First-principles data

crystal	symmetry	case	method	remark	result
La$_2$Zr$_2$O$_5$Se$_2$	I4/mmm	at T = 300 K	r2SCAN	-	third- to second-order force ratio F$_3$/F$_2$ in percent at classical thermal displacements 15; four-phonon scattering as a percentage of all scattering of heat-carrying phonons 8; percentage of κ$_{lat}$ carried by phonon coherences 4
K$_2$TiSi$_3$O$_9$	R3	-	r2SCAN	signs depend on the cell's orientation	optical-phonon contribution to the Pockels tensor element r$_{11}$ -1.28 pm/V; optical-phonon contribution to the Pockels tensor element r$_{33}$ 0.74 pm/V; optical-phonon contribution to the Pockels tensor element r$_{41}$ -0.86 pm/V; optical-phonon contribution to the Pockels tensor element r$_{13}$ -0.06 pm/V; optical-phonon contribution to the Pockels tensor element r$_{51}$ 0.09 pm/V; optical-phonon contribution to the Pockels tensor element r$_{22}$ 0.19 pm/V
Zr$_3$Cu	P4/mmm	-	r2SCAN	-	rms thermal displacement of Zr atoms parallel to c at 298 K 0.085 Å; u$_{rms}$,⊥c(Zr, 298 K) 0.081 Å; rms thermal displacement of Cu atoms parallel to c at 298 K 0.116 Å; u$_{rms}$,⊥c(Cu, 298 K) 0.125 Å
Sc2S3	Fddd	holes	HSE06+SOC	-	thermoelectric power (TEP) at 600 K with doping of 1e+18 per cubic centimetre 613 μV/K; thermoelectric power (TEP) at 600 K with doping of 1e+19 per cubic centimetre 416 μV/K; thermoelectric power (TEP) at 600 K with doping of 1e+20 per cubic centimetre 229 μV/K; thermoelectric power (TEP) at 600 K with doping of 1e+21 per cubic centimetre 83 μV/K
CoRuF$_6$	R$\bar{3}$	-	r2SCAN+U	without LO-TO splitting	highest Γ-point phonon frequency 615 cm-1
La2MgCrO6	C2/m	-	r2SCAN+U	-	hull distance 0.0 meV per atom; density 6.34 g/cc
CaCuN	P4$_2$/mmc	-	r2SCAN	-	specific isochoric heat capacity c$_v$ at T = 298 K 0.539 J g⁻¹ K⁻¹
Ba$_2$SrIn$_2$O$_6$	I4/mmm	-	r2SCAN	-	rms atomic displacement of barium per Cartesian direction at 298 K 0.091 Å; rms atomic displacement of strontium per Cartesian direction at 298 K 0.079 Å; rms atomic displacement of indium per Cartesian direction at 298 K 0.069 Å; rms atomic displacement of oxygen per Cartesian direction at 298 K 0.114 Å